Crystal, Symmetry, Functional, Mean electronic dielectric constant ε_∞, Mean long-wavelength refractive index
Mg2Cd2Zn2Se3S3, P1, r2SCAN, 5.187, 2.277